r²SCAN+D4 run on rhombohedral AlGeS (space group No. 166) finished: magnetic moment = 0.00 μB/atom
r²SCAN run on hexagonal Mg₃AgB₄ (space group No. 187) finished: shear modulus = 80 GPa, Young's modulus = 194 GPa
HSE06 run on tetragonal Gd₈Hf₈O₂₇ (space group No. 115) finished: theoretical band gap with spin-orbit coupling = 1.49 eV
HSE06 run on tetragonal Ag₂ZnSiTe₄ (space group No. 82) finished: formation energy = -0.30 eV/atom
r²SCAN run on orthorhombic Y₉Mg₁₇ (space group No. 65) finished: volume = 25.7 Å³/atom
r²SCAN run on RbNdMo2O8 (space group Pbcn) finished: shear modulus = 16 GPa, Young's modulus = 40 GPa
r²SCAN run on tetragonal ZrAgH (space group No. 129), (101) face finished: surface energy = 1.52 J/m2
r²SCAN run on orthorhombic Cs₂MgBr₄ (space group No. 62) finished: electronic permittivity by r2SCAN = 2.70
r²SCAN+rVV10 run on monoclinic Y₂Si₂O₇ (space group No. 5) finished: bulk modulus = 116 GPa [lab value: Y2Si2O7 (γ, P21/c): bulk modulus 112 GPa (ceramic)]
r²SCAN run on Ta3IrGe2C (space group Fd-3m) finished: density = 14.78 g/cm³, cohesive energy = 7.14 eV/atom, states at Fermi level = 0.399 per eV per atom
HSE06 run on monoclinic Ag₂CdSiTeS₃ (space group No. 8) finished: theoretical least direct gap = 1.71 eV
HSE06 run on monoclinic ordered CuIn₀.₅Ga₀.₅TeSe (space group No. 5) finished: theoretical least direct gap = 0.98 eV